Computed values

Hf₂S₂TeSe, sheet
functional: PW91
ionization potential: 5.25 eV

wurtzite silicon carbide(101̄0) surface, 8.0 Å film, hydrogen-capped
functional: PBE+rVV10L
ionization potential: 5.00 eV

CdZn₅S₃Te₃ (P3m1), P substitutional on Te (next to 1 Cd and 3 Zn), 1 in 9
functional: DFT-LDA
lattice constant a: 3.977 Å
lattice constant c: 20.09 Å
mean distance from the doped site to its 4 nearest neighbours: 2.292 Å
change in volume per atom: -2.751 %

SrCdSi₃ (I4mm)
functional: revPBE+D3(BJ)
density of states within about 0.2 eV of the Fermi level: 0.316 states/eV per atom